Computed values

| crystal | case | theory | remark | E$_{mix}$ (reference: WSSe and MoSSe sheets of the same type) [meV/atom] |
|---|---|---|---|---|
| MoW$_{2}$S$_{3}$Se$_{3}$ | 2D form | Stillinger-Weber (force field) | doubtful: the cell and its end members may not have kept one structure | 0.046 |